DFT results

When F-43m AlP containing 7.6×10²⁰ cm⁻³ of Si_P defects (3.12% of P sites) (non-SOC calculation, ordered array of charge-neutral dopants, undoped r2SCAN cell parameters, dopant point group -43m) is calculated with LAK on r2SCAN geometries (remark: not checked against measurements; another form is close in energy, and other methods may prefer it; its carriers are neither clearly free nor bound; the valence band edge is ill-defined), the theoretical centroid of the minority-spin Si p-derived in-gap level, measured from the valence band maximum is 0.10 eV, the theoretical E_min − E_VBM of the minority-spin Si p in-gap band is -0.01 eV, the theoretical top of the minority-spin-channel Si p defect band in the gap, referenced to the VBM is 0.22 eV, the occupation of the in-gap Si p level in the minority-spin channel is 98 % and the fraction of the minority-spin Si p in-gap state localized on Si is 26 %.